{"formula": "ZnHg4SSeTe3", "sg": "Cm", "xc": "HISS", "theoretical E_g (direct) [eV]": 0.329, "directionally averaged hole effective mass (harmonic mean) [m_0]": 0.337}
{"formula": "LiH3N3C3O3Cl", "sg": "R3m", "xc": "HISS", "theoretical E_g (direct) [eV]": 7.175}
{"formula": "LuBiO3", "sg": "R-3", "case": "at a pressure of 6 GPa", "xc": "WC", "theoretical E_g (direct) [eV]": 2.471}
{"formula": "CaZrP2O8", "sg": "C2/m", "case": "using the SrZrP2O8 cell parameters", "xc": "HSE06", "theoretical E_g (direct) [eV]": 5.594}
{"formula": "PbCdBr2I2", "sg": "C2/m", "case": "under +3.38% shear between [010] and [001]", "xc": "evGW0@r²SCAN", "theoretical E_g (direct) [eV]": 4.185}
{"formula": "AlSbO4", "sg": "P2/c", "case": "on the lattice of AlVO4", "xc": "PBEsol", "theoretical E_g (direct) [eV]": 3.228}
{"formula": "RbAgSnCl6", "sg": "P312", "case": "using the CsAgSnCl6 cell parameters", "xc": "PBEsol+SOC", "theoretical E_g (direct) [eV]": 1.931}
{"formula": "LiLa2CuO2Te2", "sg": "P-4m2", "xc": "DD-PBE0", "theoretical E_g (direct) [eV]": 2.764}